First-principles data

[rSCAN] Pd5Ag2Te (I4mm, tetragonal) (remark: doubtful: it includes the strain energy of another functional's geometry): formation energy = -0.14 eV per atom
[DFT (PBEsol)] Mn2Pd12BiSb (I4/mmm), spins ferromagnetic: volume = 15.3 Å³ per atom
[DFT (PBEsol)] MgCa (Pm-3m, cubic): longitudinal speed of sound in a polycrystal = 5.152 km/s, transverse speed of sound in a polycrystal = 2.949 km/s, elastic Debye temperature = 312.9 K
[DFT (r2SCAN)] RbK4CuAs2 (R-3m, rhombohedral), lattice parameters set to RbK4CuSb2 values: shear modulus (Hill average) = 4.17 GPa, Young's modulus (Hill average) = 10.51 GPa, elastic constant C11 = 21.15 GPa, elastic constant C12 = 8.64 GPa, elastic constant C13 = 2.85 GPa
[DFT (PBEsol)] GePb5C2 (Pm): mean distance from the Pb site to its first shell of neighbours = 2.978 Å
[hybrid DFT (HSE06)] SrTlO6I (P312, trigonal): elastic constant C44 = 33.88 GPa, Poisson's ratio (Hill average) = 0.311, longitudinal speed of sound in a polycrystal = 4.639 km/s, transverse speed of sound in a polycrystal = 2.431 km/s, elastic Debye temperature = 326.2 K
[DFT (r2SCAN)] La2Pt3In3 (Amm2, orthorhombic): density of states within about 0.2 eV of the Fermi level = 0.468 states/eV per atom
[PET-OMAD-S (machine-learned potential)] Cu2CdSiSe2Te2 (Fmm2), -1.5% biaxial strain in the (100) plane: energy relative to the unstrained cell = 3.281 meV/atom, mean in-plane stress, positive in tension = -1.439 GPa
[MACE-MPA-0 (machine-learned potential)] ZrNiSi3 (Cmmm, orthorhombic): lowest optical phonon at the zone centre (negative if imaginary) = 38.56 cm⁻¹
[DFT (PBEsol)] BaSrZn2Sn2 (P-3m1, trigonal): formation energy = -0.55 eV per atom
[r2SCAN+rVV10] Cr2OSeBr2 (Pmmn), at 1 GPa: lattice constant a = 3.383 Å, lattice constant b = 4.710 Å, lattice constant c = 15.15 Å, density = 4.934 g/cm³, mean distance to the nearest neighbour = 2.309 Å, mean distance from the Se site to its 4 nearest neighbours = 2.398 Å
[hybrid DFT (HSE06)] HgZnSe2 (Cm, monoclinic), under uniaxial strain of -0.75% in the [11-20] direction: calculated band gap = 0.72 eV
[BLYP] Li2PbF6 (P-31m): volume = 12.6 Å³ per atom
[PET-OMat-S (machine-learned potential)] Ti5Mn4Co (P4/mmm, tetragonal): volume = 13.2 Å³ per atom
[DFT (PBEsol)] ZrGeO4 (Cmmm, orthorhombic): electron effective mass = 0.37 electron masses
[r2SCAN0] AgAuCdSiS4 (I-4, tetragonal): volume = 21.9 Å³ per atom